Crystal  Case  Theory  Remark  Result
Ti–O scission reaction between H3PO4 and a water-solvated titanium silicate cluster (Ti(OH)3-OSi(OH)3)  3 further explicit waters, etchant at 1 mol/L, a path on which the metal first binds the new group  ωB97M-V/C-PCM//B3LYP-D4  this method missed its lab check; the change with temperature is unreliable; the metal has fewer neighbors than in many solids, so may react far more easily than its film; the metal may hold too few waters; ωB97M-V's barriers on metals are below measured ones; forms with a further bridge, which can be much lower, were left out  log10 of the Eyring rate constant per bond (s⁻¹) at 80 °C and 1 M etchant 5.4
Si-O bond breaking by H2O, with assistance from H3PO4, in the water-solvated Si(GeH3)3-OH cluster model of SiGe  3 further explicit waters, etchant at 1 mol/L, associative path  LC-ωPBE-D3(BJ)/SMD//B3LYP-D4  this method missed its lab check; the change with temperature is unreliable  log10 of the Eyring rate constant per bond (s⁻¹) at 80 °C and 1 M etchant 0.3; log10 of the Eyring rate constant per bond (s⁻¹) at 160 °C and 1 M etchant 0.7
aqueous cleavage of the Si-O bond of Si(CH2Cl)(CH3)2-OSiH3 (a cluster model of a silylated oxide or low-k film) by water (helped by H3PO4)  3 further explicit waters, etchant at 1 mol/L, direct path with no adduct  PBE0-D3(BJ)/SMD//B3LYP-D4  this method missed its lab check; the change with temperature is unreliable  log10 of the Eyring rate constant per bond (s⁻¹) at 80 °C and 1 M etchant -4.3; log10 of the Eyring rate constant per bond (s⁻¹) at 160 °C and 1 M etchant -2.9
acidic Sc–O hydrolysis (cluster: ScCl2(H2O)-OSc(OH)2(H2O), model for: Sc2O3, etchant: aq. H3O⁺)  3 further explicit waters, etchant at 1 mol/L, hydrolysis  PBE0-D3(BJ)/SMD//B3LYP-D4  this method missed its lab check; the change with temperature is unreliable; the metal has fewer neighbors than in many solids, so may react far more easily than its film; the metal may hold too few waters; ωB97M-V's barriers on metals are below measured ones; forms with a further bridge, which can be much lower, were left out  log10 of the Eyring rate constant per bond (s⁻¹) at 80 °C and 1 M etchant 5.3; log10 of the Eyring rate constant per bond (s⁻¹) at 160 °C and 1 M etchant 6.5
wet-etch reaction in which aqueous OH⁻ breaks the Si-Si bond of silicon modeled as a SiH2(SiH3)-SiH3 cluster  no further explicit waters, etchant at 1 mol/L, associative path  PBE0-D3(BJ)/SMD//B3LYP-D4  this method missed its lab check; the change with temperature is unreliable; with so few waters the barrier may be far off  log10 of the Eyring rate constant per bond (s⁻¹) at 80 °C and 1 M etchant 7.3
aqueous reaction of two HF cleaving the Si-C bond of the SiC-or-SiCO cluster model Si(OH)2F-CH2SiH3  3 further explicit waters, etchant at 1 mol/L, its parts already together, associative path  ωB97M-V/C-PCM//B3LYP-D4  this method missed its lab check; the change with temperature is unreliable; B3LYP-D4 and ωB97M-V disagree, so the saddle may be misplaced  log10 of the Eyring rate constant per bond (s⁻¹) at 80 °C and 1 M preassociated etchant -10.0
F⁻-induced scission of the Si-Br bond of the halogen-etched Si model cluster Si(SiH3)3-Br in water  1 further explicit water, etchant at 1 mol/L, associative path  PBE0-D3(BJ)/SMD//B3LYP-D4  this method missed its lab check; the change with temperature is unreliable; rough, as its top isn't a saddle; with so few waters the barrier may be far off  log10 of the Eyring rate constant per bond (s⁻¹) at 80 °C and 1 M etchant 7.5
aqueous cleavage of the Si-C bond of Si(OH)2-CH2 in the ring Si(OH)2CH2(SiH2CH2) (a cluster model of SiC or SiCO) by water  3 further explicit waters, in pure water, direct path with no adduct  r2SCAN-D4/SMD//B3LYP-D4  this method missed its lab check; the change with temperature is unreliable  log10 of the reaction rate per bond in 1/s from the Eyring equation for pure water at 80 °C -5.2; log10 of the reaction rate per bond in 1/s from the Eyring equation for pure water at 160 °C -3.6
Zn–S oxidation by Br2(aq) in ZnS modeled as the Zn(OH)(H2O)2-SH cluster  3 further explicit waters, etchant at 1 mol/L, multistep oxidation  LC-ωPBE-D3(BJ)/SMD//B3LYP-D4  this method missed its lab check; the change with temperature is unreliable; the metal has fewer neighbors than in many solids, so may react far more easily than its film; the metal may hold too few waters; ωB97M-V's barriers on metals are below measured ones  log10 of the Eyring rate constant per bond (s⁻¹) at 80 °C and 1 M etchant 4.8
the aqueous cleavage of the Zn-O bond of Zn(OH)(H2O)2-OIn(OH)2(H2O) (a cluster model of an oxide of In, Ga, Zn or Sn, such as IGZO or ITO) by acid hydrolysis with H3O⁺  3 further explicit waters, etchant at 1 mol/L, hydrolysis  LC-ωPBE-D3(BJ)/SMD//B3LYP-D4  this method missed its lab check; the change with temperature is unreliable; the metal has fewer neighbors than in many solids, so may react far more easily than its film; the metal may hold too few waters; ωB97M-V's barriers on metals are below measured ones; forms with a further bridge, which can be much lower, were left out  log10 of the Eyring rate constant per bond (s⁻¹) at 80 °C and 1 M etchant 8.8; log10 of the Eyring rate constant per bond (s⁻¹) at 160 °C and 1 M etchant 9.4
the aqueous cleavage of the Si-C bond of SiH-CH2 at a corner of the cage Si4(CH2)6, whose other corners bear H (a cluster model of SiC) by HF2⁻  3 further explicit waters, etchant at 1 mol/L, direct path with no adduct  LC-ωPBE-D3(BJ)/SMD//B3LYP-D4  this method missed its lab check; the change with temperature is unreliable  log10 of the Eyring rate constant per bond (s⁻¹) at 80 °C and 1 M etchant -14.5
B–O bond cleavage in B(OH)2-OSi(OH)3 (a borosilicate glass cluster model) by HF in aqueous solution  no further explicit waters, etchant at 1 mol/L, associative path  PBE0-D3(BJ)/SMD//B3LYP-D4  this method missed its lab check; the change with temperature is unreliable  log10 of the Eyring rate constant per bond (s⁻¹) at 80 °C and 1 M etchant -2.6
HF/H3O⁺ etching of the Si–O bond of SiF2–O in the cyclic cluster SiF2O(SiH2O) modelling strained SiO2, in aqueous solution  3 further explicit waters, etchant at 1 mol/L, its parts already together, associative path  LC-ωPBE-D3(BJ)/SMD//B3LYP-D4  this method missed its lab check; the change with temperature is unreliable; rough, as its top isn't a saddle  log10 of the Eyring rate constant per bond (s⁻¹) at 80 °C and 1 M preassociated etchant 6.0
H2O2 oxidation of the Si–H bond in Si(OSiH3)2(SiH3)-H in water in the presence of NH3 (cluster model of native oxide on Si)  3 further explicit waters, etchant at 1 mol/L, its parts already together, multistep oxidation  r2SCAN-D4/SMD//B3LYP-D4  this method missed its lab check; the change with temperature is unreliable  log10 of the Eyring rate constant per bond (s⁻¹) at 80 °C and 1 M preassociated etchant 6.6
aqueous reaction of H2F3⁻ with the borosilicate glass model cluster Si(OH)3-OB(OH)3⁻ to break the Si-O bond  3 further explicit waters, etchant at 1 mol/L, associative path  r2SCAN-D4/SMD//B3LYP-D4  this method missed its lab check; the change with temperature is unreliable; continuum solvation is poor at so high a charge  log10 of the Eyring rate constant per bond (s⁻¹) at 80 °C and 1 M etchant 5.7
aqueous cleavage of the Si-H bond of Si-H on the dimer of a nine-atom cage cut from Si(100) and capped with H (a cluster model of silicon) by acid hydrolysis with H3O⁺  3 further explicit waters, etchant at 1 mol/L, direct path with no adduct  LC-ωPBE-D3(BJ)/SMD//B3LYP-D4  this method missed its lab check; the change with temperature is unreliable; probably too high, as the hydronium must stay beside the bond  log10 of the Eyring rate constant per bond (s⁻¹) at 80 °C and 1 M etchant -15.1; log10 of the Eyring rate constant per bond (s⁻¹) at 160 °C and 1 M etchant -11.7